Calculated properties

tungstic oxide (WO3) in P21/c
functional: r²SCAN + spin-orbit coupling
r2SCAN band gap with spin-orbit coupling: 1.91 eV
expt.: WO3 (phase not stated): band gap = 2.8 eV (indirect, approximate)

Au3Ir3RhLa8 in R-3m
functional: r²SCAN
density of states at the Fermi level with spin-orbit coupling: 0.48 per eV per atom

C26H34N4O6S2 in P-1
functional: r²SCAN+rVV10
nitrogen 2p occupation number per atom: 3.9
centre of gravity of the occupied N 2p states with respect to the top of the valence band: -5.44 eV
sulfur 3p occupation number per atom: 3.9
centre of gravity of the occupied S 3p states with respect to the top of the valence band: -3.93 eV

RhV5Ge2 in P-4m2
functional: r²SCAN
V/N: 13 Å^3/atom

RbNaPtCl6 in P312
functional: HSE06
computed smallest valence-to-conduction band separation at the same k-point: 3.64 eV
computed band-gap energy (incl. SOC): 3.50 eV
computed lowest direct energy gap with spin–orbit effects: 3.51 eV

Ga3CuYb in C2/m
functional: r²SCAN
bulk modulus B: 80 GPa

Ru4VNb5 in C2/m
functional: r²SCAN
C46: 10.0 GPa

chalcopyrite MgGeSb2
functional: r²SCAN+rVV10
computed smallest valence-to-conduction band separation at the same k-point: 0.75 eV
computed band-gap energy (incl. SOC): 0.59 eV